crystal, symmetry, functional, result
VFe2, I4/mmm, r²SCAN, interband imaginary permittivity ε″ at 0.5 eV 34; interband imaginary permittivity ε″ at 0.75 eV 39; interband imaginary permittivity ε″ at 1 eV 30; interband imaginary permittivity ε″ at 1.25 eV 28; interband imaginary permittivity ε″ at 1.5 eV 24; interband imaginary permittivity ε″ at 2 eV 22
Y3Cu2In4, C2/m, r²SCAN, V_zz(Cu) 4.70 ×10²¹ V/m²; Cu-site field-gradient asymmetry parameter 0.22; magnitude of C_Q(Cu) 25.0 MHz; highest nuclear quadrupole resonance frequency of copper 12.6 MHz
Nb5AlAs2, I4/mcm, r²SCAN, Re ε_r at 633 nm wavelength 1.2; imaginary part of the dielectric constant at a wavelength of 633 nm 26
Fe2PtAu, Pmmm, r²SCAN, Re ε_r at 633 nm wavelength -6.3; imaginary part of the dielectric constant at a wavelength of 633 nm 23
La6N3S4Br, Pnma, r2SCAN shifted to the HSE06 gap, "long-wavelength refractive index 2.44; electronic contribution to the dielectric constant 5.93; index of refraction at 589 nm 2.59; optical birefringence (λ → ∞) 0.035; birefringence at 589 nm 0.047; E_onset (direct absorption, α = 1/μm) 2.72 eV"
HfRuPdGa, I-4m2, r²SCAN, average volume per atom 16 Å^3/atom
HfCu4Ag, F-43m, r²SCAN, Hf 5d contribution to N(E_F) in states per eV per Hf atom 1.05; Cu 3d contribution to N(E_F) in states per eV per Cu atom 0.15; Ag 4d contribution to N(E_F) in states per eV per Ag atom 0.057
NiCuSi, P6_3/mmc, r²SCAN, bulk modulus B_0 194 GPa